Calculated properties

Crystal, Symmetry, Method, Result
Mo2 Nb2 P7 Ta3, P3m1, hybrid DFT (HSE06), "near-Fermi-level density of states (DOS, window half-width ≈ 0.4 eV) 0.268 states/eV per atom"
rock-salt YP, Fm-3m, DFT-PBEsol, "near-Fermi-level density of states (DOS, window half-width ≈ 0.4 eV) 0.115 states/eV per atom"
Fe1 Ir3, Pm-3m, r2SCAN+rVV10, "near-Fermi-level density of states (DOS, window half-width ≈ 0.4 eV) 0.861 states/eV per atom; degree of spin polarisation around E_F 23.60 %; maximum local spin moment 3.275 Bohr magnetons"
Co4 In1 Mn2 Zn1, P4/mmm, DFT (LDA), "near-Fermi-level density of states (DOS, window half-width ≈ 0.4 eV) 1.081 states/eV per atom; degree of spin polarisation around E_F 42.98 %; maximum local spin moment 2.727 Bohr magnetons; MCA energy (positive for easy-axis anisotropy) 0.006 meV/atom; volumetric magnetocrystalline anisotropy K_mc (positive for easy axis, negative for easy plane) 0.088 MJ/m³; orbital contribution to the magnetic moment of the most magnetic element 0.018 Bohr magnetons"